Simulation summary

formula & space group & system & functional & remark & result \\
\hline
A-type lanthanum sesquioxide & - & chromium substituting for lanthanum (Cr$_{\mathrm{La}}$), ground-state configuration in each charge state & DFT-HSE06 & the supercell may bias an open shell's anisotropy; not checked against measurements & transition level above the valence band top at a hydrostatic volume change of -1.5% (0/-1) 3.023 eV; transition level above the valence band top at a hydrostatic volume change of +1.5% (0/-1) 3.007 eV; transition level above the valence band top at -2% biaxial strain in the (001) plane (0/-1) 3.391 eV; transition level above the valence band top at -1% strain under uniaxial stress along [100] in the most favourable orientation (0/-1) 3.024 eV; transition level above the valence band top at +1% strain under uniaxial stress along [100] in the most favourable orientation (0/-1) 2.942 eV \\
amorphous InGaZnO$_{4}$ quenched at 270 K/ps & - & In atom (bonded to 5 O at 2.07 to 2.38 Å), quenched, defect-free, sample ID 7 & r²SCAN with semicore states & such values missed their lab check, which had only other elements; a learned potential made the glass & quadrupole coupling C_Q of ¹¹⁵In 427 MHz \\
aqueous-phase reaction of H$_{3}$PO$_{4}$ with Si(OH)$_{3}$-SiH$_{3}$ (Si cluster model) that breaks the Si-Si bond & - & 3 extra explicit H2O, [etchant] = 1 M, associative pathway & PBE0-D3(BJ)/SMD//B3LYP-D4 & this method missed its lab check & Gibbs energy of the reactant complex relative to the separated reactants (25 °C) 12.0 kJ/mol; Gibbs energy of the intermediate relative to the separated reactants (adduct, 25 °C) 52.4 kJ/mol; Gibbs energy of the second transition state relative to the separated reactants (Si-Si breaks and 3 H transfers, 25 °C) 94.5 kJ/mol; Gibbs energy of the product complex relative to the separated reactants (25 °C) -83.0 kJ/mol \\
oxygen vacancy in amorphous In–Ga–O (In:Ga = 1:5) & - & O coordination 1 In + 2 Ga, mean of 10 sites & DFT-HSE06 & a learned potential made the glass; not checked against measurements & lowest single-hop barrier (charge +2, the vacancy moves) 0.58 eV \\
CoSi(100) (Co/Si-terminated) with an acac adlayer & - & 1.56 nm² cell, acac: acetylacetonate & optB88-vdW//rev-vdW-DF2 & not checked against measurements & mean formation energy per adsorbate (0.6 per nm², against CH4(g), H2O(g) and H2(g)) 3.48 eV; mean formation energy per adsorbate (1.3 per nm², against CH4(g), H2O(g) and H2(g)) 3.42 eV; mean formation energy per adsorbate (1.9 per nm², against CH4(g), H2O(g) and H2(g)) 3.53 eV; mean formation energy per adsorbate (2.6 per nm², against CH4(g), H2O(g) and H2(g)) 3.65 eV; mean formation energy per adsorbate (3.2 per nm², against CH4(g), H2O(g) and H2(g)) 3.79 eV; mean formation energy per adsorbate (3.8 per nm², against CH4(g), H2O(g) and H2(g)) 4.24 eV \\
pristine Ru(0001) & - & surface Ru atom (bonded to H and 9 Ru; level with the adsorbate-free surface's top heavy atom; one of 2 alike) beside the adsorbed product of the step C5H5* → C5H4* + H* (earlier: Cp is adsorbed alone), surface coverage 0.99 nm⁻² & RPBE ΔSCF on r²SCAN+rVV10 geometries & its lab check passed, but had no case like this; the product may have lower forms & core-level Ru 3d5/2 binding energy (from the Fermi level, calibrated to one measured line) 279.70 eV; core-level Ru 3d5/2 binding-energy shift (relative to the substrate's own line) -0.29 eV \\
WN & Pm-3m & dissolved Cu, rich limits set by the pure elements or spontaneous vacancies, ignoring other compounds & RPBE on r²SCAN geometries & not checked against measurements; this route is in doubt & equilibrium activation energy of diffusion as an interstitial, from its most stable site (W-rich) 4.04 eV; equilibrium activation energy of diffusion as an interstitial, from its most stable site (N-rich) 4.04 eV \\
dissociative electron attachment to gas-phase Ni(CO)$_{2}$(THF) yielding Ni(CO)$_{2}$⁻ and tetrahydrofuran & - & thf: tetrahydrofuran & B2GP-PLYP-D3(BJ)//ωB97X-D3(BJ) & not checked against measurements; the double hybrid and the other functionals disagree; spin-contaminated & thermochemical threshold energy at 0 K 2.42 eV \\
Bi$_{2}$Tl & #191 & relaxed using the r2SCAN functional & LAK + Boltzmann transport with a constant mean free path & not checked against measurements; without dispersion, so weakly bound layers or chains may lie too far apart; the lattice has imaginary phonons at 295 K in one or more functionals & transverse orbital magnetoresistance Δρ/ρ (averaged over three axes, with field times mean free path at 100 T nm) 1.8 %; transverse orbital magnetoresistance Δρ/ρ (averaged over three axes, with field times mean free path at 1000 T nm) 36 %; longitudinal orbital magnetoresistance Δρ/ρ (averaged over three axes, with field times mean free path at 100 T nm) 0.56 %; longitudinal orbital magnetoresistance Δρ/ρ (averaged over three axes, with field times mean free path at 1000 T nm) 8.4 % \\
monoclinic (P21/c) ZrO2 & - & clamped to the polar phase's (001) plane at -2% biaxial strain, in its own lowest orientation & DFT-PBEsol & not checked against measurements & mean static permittivity (at fixed strain) 19.6; static permittivity normal to the film (at fixed strain, with its long axis along the film's normal and its twofold axis in the film's plane) 16.4; mean optical permittivity 5.34; lowest principal static permittivity (at fixed strain) 16.2; middle principal static permittivity (at fixed strain) 20.7; highest principal static permittivity (at fixed strain) 21.9 \\
β-Si3N4(0001) with 6.0 NH2 and 6.0 NH per nm² & - & gain peak (mostly the symmetric C-H stretch of CH3 bonded to O) in the infrared difference spectrum (after less before, reacting groups only, field normal to the surface, 20 cm-1 line width) of the step N-H* + Hf(OMe)4 → N-Hf(OMe)3* + MeOH, 1.5 nm² cell & r²SCAN+rVV10 & such values missed their lab check in r2SCAN+rVV10; the product may have lower forms & harmonic wavenumber 2932 cm-1 \\
corundum-type gallium sesquioxide & - & phosphorus substituting for gallium (P$_{\mathrm{Ga}}$), charge state +2, free-carrier scattering neglected, defect concentration 1 × 10²⁰ cm⁻³, T = 300 K, RTA & PBEsol (partly with r²SCAN force constants) + T-matrix and Boltzmann transport & the same calculation in r2SCAN missed its lab check on dopants that give free carriers; the defect's scattering is probably a little low & phonon frequency (below which 50% of the heat is carried) 2.4 THz; phonon mean free path (below which 50% of the heat is carried) 66 nm \\
gas-phase dissociation GeH3(OiPr)⁺ → GeH3⁺ + OiPr & - & - & ωB97M-V//ωB97X-D3(BJ) & not checked against measurements & dissociation energy at 0 K 2.40 eV \\
titanium & #194 & Hf_Ti at the (0001) I2 stacking fault & DFT-r2SCAN & this method missed its lab check & change in the fault energy per 1% of sites (estimated for a dilute random solution) -0.9 mJ/m² \\
iridium & #225 & B at a vacancy trap site & PBEsol on rescaled r²SCAN geometries & not checked against measurements & log10 of the vacancies per host atom needed to trap half of the B (100 °C) -17.9; log10 of the vacancies per host atom needed to trap half of the B (400 °C) -10.4; log10 of the vacancies per host atom needed to trap half of the B (800 °C) -7.0 \\
bare Cu(100) & - & ordered monolayer of the phosphonic acid C6H7O3P (R-PO(OH)2 → RPO3H* + ½ H2, R = phenyl), 3.94 molecules per nm², 2 per cell & r²SCAN+rVV10 on rev-vdW-DF2 geometries & not checked against measurements & reaction energy per molecule (from the uncoated surface and the gas, negative if favourable) -2.39 eV; work function of the uncoated surface 4.67 eV \\
MoO(OH)I$_{2}$(ads) → MoO$_{2}$I$_{2}$(ads) + H(ads) on the Mo(111) surface & - & - & optB88-vdW//rev-vdW-DF2 & the same calculation in rev-vdW-DF2 missed its lab check; the barrier may be far too high, as the path may not begin at the reactant's lowest pose & activation barrier from the adsorbed reactant 1.74 eV \\
native copper oxide, modeled as Cu$_{2}$O(100) with 5.6 bridging OH groups per nm², versus amorphous SiO$_{2}$ with 4.1 OH groups per nm² & - & initial uptake of MoOCl4 with no inhibitor, P$_{prec}$ = 10 Pa & transition-state theory on r²SCAN+rVV10 (no better than guessing on published processes) & this method missed its lab check on sticking probabilities; first steps on ideal surfaces, not a film's selectivity; one patch of a glass that a learned potential made; the slab has a lower form; this approach missed its lab check on selectivity; uptake on oxidised Cu may be too high & log10 of the uptake rate on oxidised Cu over that on SiO2 (250 °C) 1.2; log10 of the uptake rate on oxidised Cu over that on SiO2 (400 °C) 1.8; log10 of the uptake rate on oxidised Cu over that on SiO2 (550 °C) 2.3 \\
dissociation of adsorbed cyclo[CH(SiCl$_{2}$)CHCHCHCH] into cyclo[CH(SiCl)CHCHCHCH]* and Cl* on Co/Si-terminated CoSi$_{2}$(110) & - & - & rev-vdW-DF2 & not checked against measurements & reaction energy (each species adsorbed separately) 0.20 eV \\
Cl_O in amorphous Ga-Zn oxide (Ga:Zn = 1:5) & - & where the host O had one 1.84 Å bond to Ga and three bonds to Zn of 1.96, 2.06 and 2.15 Å & HISS & a learned potential made the glass; not checked against measurements; one site in one model; the ion has left its site, so it's more like an interstitial near a neutral vacancy & transition level below conduction band (+1/-1) 0.29 eV \\
monoclinic (P21/c) HfO2 with Se on 6.25% of the anion sites & - & σ = 0, Hf$_{32}$O$_{60}$Se$_{4}$ supercell & HSE06 on r²SCAN+rVV10 geometries & not checked against measurements & calculated band gap (counting any defect levels) 4.23 eV \\
gaseous PtMe(cod) & - & name: (1,5-cyclooctadiene)(methyl)platinum & binary-encounter-Bethe (BEB) theory on Hartree-Fock orbitals with an ωB97M-V threshold & not checked against measurements; Hartree-Fock's electronic state may differ from DFT's & total electron-impact ionization cross section at 50 eV 26.8 Å²; total electron-impact ionization cross section at 70 eV 28.4 Å²; total electron-impact ionization cross section at 100 eV 27.7 Å²; total electron-impact ionization cross section at 200 eV 22.0 Å²; total electron-impact ionization cross section at 500 eV 13.0 Å²; total electron-impact ionization cross section at 1000 eV 7.87 Å² \\
bare Rh(111) surface & - & reaction N2H4 → NH2* + NH2* (dissociative adsorption), surface supercell of 0.99 nm² & r²SCAN+rVV10 & this method missed its lab check on barriers; r2SCAN+rVV10's magnetism here may be an artefact & activation barrier (from the adsorbed state) 0.49 eV; transition-state energy (relative to the separated reactants) -1.23 eV; reverse barrier 1.87 eV \\
transformation of HCl plus InCl$_{2}$(NH$_{2}$)(H$_{2}$O) into NH$_{3}$ plus InCl$_{3}$(H$_{2}$O) under aqueous conditions & - & solutes in molecular (undissociated) form, 1 M in pure water, implicit solvation only & ωB97M-V/C-PCM//B3LYP-D4 & checked against only a few measurements & Gibbs energy of reaction at 25 °C -32.3 kJ/mol \\
Rh$_{3}$Y$_{2}$Ge & #166 & relaxed using the r2SCAN functional & PBEsol + Boltzmann transport with a constant relaxation time & the same calculation in r2SCAN missed its lab check on Hall coefficients for a constant mean free path; so anisotropic that a polycrystal's value can lie far from the mean & ordinary weak-field Hall coefficient at 295 K (negative if electron-like) (field along a) -1.49 ×10⁻¹⁰ m³/C; ordinary weak-field Hall coefficient at 295 K (negative if electron-like) (field along c) 3.37 ×10⁻¹⁰ m³/C; ordinary weak-field Hall coefficient at 295 K (negative if electron-like) (averaged over directions) 0.129 ×10⁻¹⁰ m³/C \\
adsorbed copper cluster of 4 atoms on clean InP(110) & - & most stable structure that is 3D or stands on the surface & r²SCAN+rVV10 & an atom lies within the surface & shortest Cu-Cu distance within the cluster 2.48 Å; shortest distance to a surface P atom 2.28 Å; net Bader charge on the cluster 0.51 e; net Hirshfeld spin moment on the cluster 0.0 μB; adhesion energy against the free cluster frozen in this shape (positive if bound) 9.14 eV \\
gaseous SiCl2(OEt) & - & name: dichloro(ethoxo)silicon & PBE0-D3(BJ)//ωB97X-D3(BJ) & not checked against measurements & vertical ionization energy 8.53 eV; adiabatic ionization energy 7.23 eV; vertical electron affinity 1.23 eV; adiabatic electron affinity 2.42 eV; anion vertical detachment energy 3.38 eV \\
elemental silicon & - & substitutional rhodium atom (Rh$_{\mathrm{Si}}$), charge 0, spin 1/2, about C3v symmetry, nucleus: Si with 4 Si at 2.35 to 2.36 Å, 5.88 Å from the atom with the most spin, mean of 3 alike & DD-PBE0 on HSE06 geometries & sensitive to the k-mesh; the isotropic part lacks core polarization & isotropic ²⁹Si hyperfine coupling a -7.13 MHz; axial ²⁹Si hyperfine coupling b (A∥ = a + 2b) -1.36 MHz \\
YAl3N4 & Cm & interstitial Ru, an ordered alloy & r²SCAN with HSE06 band edges & a lower state may be missing; less sure for a partly filled d or f shell; an unsure finite-size correction; the host's gap may be too narrow; the guest may have taken a host atom's site & transition level above valence band (+4/+2) 1.11 eV; transition level below conduction band (+4/+2) 2.60 eV \\
amorphous phase of In-Ga-Zn-O with 3:1:2 cation stoichiometry & - & O atom (bonded to 4 In; 2.69 Å from the defect) at interstitial H (charge -1; as a hydroxyl; nearest metals Zn at 2.4 Å, Zn at 2.4 Å, In at 2.6 Å, In at 2.7 Å and In at 2.9 Å) & DFT-r2SCAN & not checked against measurements; a learned potential made the glass; the structure isn't a minimum in HSE06; it may ionize in a larger cell; metals trap two of the electrons, and in HSE06 such forms are almost never as stable as charge +1; includes a lasting rearrangement of the glass; without the cell's charged background, about 0.2 eV higher per unit of positive charge; with the core hole its sign may differ & initial-state O 1s binding-energy shift (relative to its element's mean in the defect-free film) 0.23 eV; initial-state O 1s binding-energy shift (relative to the same atom without the defect) -0.18 eV \\
SiFI* dissociation to SiI* and F* on NiSi(010) with mixed Ni/Si termination (indexed with b < a < c) & - & - & rev-vdW-DF2 & a much lower path may exist & F-Si distance in the transition state (breaking bond) 2.32 Å; magnitude of the transition state's imaginary frequency (rigid slab) 51 cm-1; net Bader charge on the adsorbate in the transition state -0.55 e; zero-point correction to the forward barrier -0.03 eV \\
ordered InAs$_{0.25}$P$_{0.75}$ & #215 & carbon substituting for phosphorus (C$_{\mathrm{P}}$), alloy with ordered site occupancies & r²SCAN+rVV10 with HSE06 band edges & this method missed its lab check & highest stable charge 0.00 e; lowest stable charge -1 e \\